Computed values

At the DFT-LDA level, Hf3Nb5Ru4 in I4/mmm, tetragonal (remark: doubtful: it includes the strain energy of another functional's geometry) shows an energy of mixing ΔE_mix (reference states: Hf2Ru and Nb2Ru, both in space group P4/mmm) of 31.20 meV per atom.